Simulation summary

Within GGA-PBEsol, monoclinic Pb₄AsI₅(010) surface (C2/m) (8.9 Å thick film) is found to have an ionization energy of 5.17 eV.

trigonal Cs₂SiH₆(112̄0) surface (P3̄m1) (5.7 Å thick film) was studied in GGA-PBEsol, where its ionization energy equals 3.40 eV.

The (100) surface of Sr2Ti2As2OF2 (I4/mmm) (4.0 Å film) was studied in r²SCAN, where its ionization energy equals 3.25 eV.

Within vdW-DF-C09, orthorhombic GeSi₃(100) surface (Pmmn) (H-terminated 11.7 Å slab) is found to have an ionization energy of 4.58 eV.

Within r²SCAN, the (100) surface of Lu2Te3 (Fddd) (8.4 Å film) is found to have an ionization energy of 5.21 eV.

hexagonal CaZnPH(112̄0) surface (P6₃mc) (4.0 Å thick film) was studied in r2SCAN+rVV10, where its ionization energy equals 4.72 eV.

The (110) surface of CsKAgSb (Ama2) (10.2 Å film) was studied in GGA-PBEsol, where its ionization energy equals 2.17 eV.

Within SCAN+rVV10, monoclinic Mg₃S₂Se(010) surface (Cc) (6.1 Å thick film) is found to have an ionization energy of 6.18 eV.

Within GGA-PBEsol, a film with its surfaces parallel to the (010) planes of FrNa₂Bi (thickness: approx. 8 Å, indexing: ordered cell, substitution: K for outermost Na) is found to have an ionization energy of 1.97 eV.

Within r²SCAN, monoclinic In₂Ga₂AlN₅(100) surface (C2) (11.1 Å thick film) is found to have an ionization energy of 4.30 eV.

A two-dimensional (2D) nanosheet of trigonal Hf₃S₄Se₂ (P31m) (4L) was studied in rVV10, where its ionization energy equals 6.12 eV.

The (11-20) surface of CaGeSeO6 (P312) (9.8 Å film) was studied in r2SCAN+D3(BJ), where its ionization energy equals 7.51 eV.